Simulation summary

1. the reaction N2O* → NO* + N* on Mo(110) precovered with 10.7 O per nm², 1.12 nm² cell: harmonic transition-state theory on r2SCAN+rVV10//rev-vdW-DF2 (remark: the same calculation in rev-vdW-DF2 missed its lab check on clean surfaces' barriers; the layer has a lower arrangement that the search missed; the barrier may be far too high, as the path may not begin at the reactant's lowest pose; the layer rearranges into a higher form than its reference, and a lower one may exist; the barrier may be far too high, as the top wasn't joined to the reactant; no saddle, as the path falls straight to the products) log10 of the reactive sticking coefficient at 300 °C, neglecting site blocking by the layer 0.0
2. elementary step CH3OH* → CH2OH* + H* on the Ru(0001) surface precovered by 1.9 chd nm⁻², 1.59 nm² cell, chd: 1,3-cyclohexadiene: harmonic transition-state theory on r2SCAN+rVV10//rev-vdW-DF2 (remark: the same calculation in rev-vdW-DF2 missed its lab check on clean surfaces' barriers; any barrier to entering the layer is left out) log10 of the reactive sticking coefficient at 300 °C, neglecting site blocking by the layer -4.7
3. the reaction IrH(CO)4* → Ir(CO)4* + H* on Ir(111) precovered with 5.8 NH per nm², 1.03 nm² cell: harmonic transition-state theory on RPBE//rev-vdW-DF2 (remark: the layer rearranges into a higher form than its reference, and a lower one may exist; may be too fast, as any rise to the separated fragments isn't counted) log10 of the reactive sticking coefficient at 300 °C, neglecting site blocking by the layer -0.8
4. reaction N2H4* → NH2NH* + H* on Rh(111) precovered with 1.3 hfac per nm², 1.57 nm² cell, hfac: hexafluoroacetylacetonate: harmonic transition-state theory on RPBE//rev-vdW-DF2 (remark: any barrier to entering the layer is left out) log10 of the reactive sticking coefficient at 300 °C, neglecting site blocking by the layer -3.9